{"formula": "Mo Σ7 (321)[-111] symmetric tilt GB (bcc) containing Ni", "case": "one solute atom per 0.93 nm²", "xc": "RPBE", "remark": "only its sign in r2SCAN was checked against measurements", "Δ(2γ_int) per solute atom in the Rice-Wang model, solute at its most stable site on either fracture surface (negative = embrittling) [eV]": -0.03}